DFT results

| compound | symmetry | method | result | observed |
|---|---|---|---|---|
| Hf3(BO3)4 | R32 | GGA-PBE | volumetric mass density 5.40 g cm⁻³; signed distance to the hull of all other phases (positive above) 18 meV per atom; energy of cohesion 7.17 eV per atom | - |
| FeO2 | P-1 | r²SCAN | enthalpy of formation -1.2 eV per atom | - |
| HfTi2C2 | C2/m | r²SCAN | atomic volume 13 A^3/atom | - |
| double perovskite Ba2NiWO6 | - | r2SCAN+rVV10 | enthalpy of formation -2.7 eV per atom | - |
| PbTaS2 | P63/mmc | r²SCAN | enthalpy of formation -1.0 eV per atom | - |
| alpha-NaVO2 | - | r2SCAN+U+rVV10 | atomic volume 10 A^3/atom | - |
| tetragonal SrMoO4 | - | r²SCAN | enthalpy of formation -2.8 eV per atom | formation enthalpy -370 kcal/mol (298 K) |
| VB3O6 | P-1 | r2SCAN+U | signed distance to the hull of all other phases (positive above) 54 meV per atom | - |
| ZrTiRh4Sn2 | P4/mmm | r²SCAN | net magnetization 0.0 Bohr magnetons per atom | - |
| AuIrF8 | P21 | GGA-PBE | enthalpy of formation -1.3 eV per atom | - |
| SrFe(CN)4 | C2/m | r²SCAN | enthalpy of formation -0.1 eV per atom | - |
| Hf4SnI4 | Ibam | r2SCAN+rVV10 | enthalpy of formation -0.4 eV per atom | - |